1. reaction Ru(CH2CHCHCH)(PhEt)* → Ru(PhEt)* + CH2CHCHCH* on Ru(10-11), PhEt: ethylbenzene: optB88-vdW//rev-vdW-DF2 (remark: the same calculation in rev-vdW-DF2 missed its lab check; the saddle has no imaginary mode on a rigid slab; the barrier may be too low, as DFT didn't follow the whole path) forward barrier E$_{a}$,fwd, referenced to the adsorbed reactant 0.36 eV
2. surface reaction HCOOH_ads → HCO_ads + OH_ads over Mo(110): rev-vdW-DF2 (remark: this method missed its lab check) forward barrier E$_{a}$,fwd, referenced to the adsorbed reactant 0.25 eV, energy of the activated complex relative to the reactant in the gas phase -1.44 eV